Calculated properties

crystal & symmetry & method & remark & longitudinal speed of sound in a polycrystal [km/s] & transverse speed of sound in a polycrystal [km/s] & elastic Debye temperature [K] \\
\hline
MnCo2Al & Fm-3m & HSE12 & doubtful & 5.728 & 3.440 & 472.6 \\
YNi$_4$Cd & F$\bar{4}$3m & PET-OMat-S (machine-learned potential) & - & 5.060 & 2.733 & 373.1 \\
NbRu$_2$Li & Fm$\bar{3}$m & PET-OMat-S (machine-learned potential) & - & 5.419 & 2.541 & 350.6 \\
Zr$_4$Pt$_7$Ge$_6$ & Im$\bar{3}$m & PET-OMAD-S (machine-learned potential) & - & 4.221 & 1.808 & 238.8 \\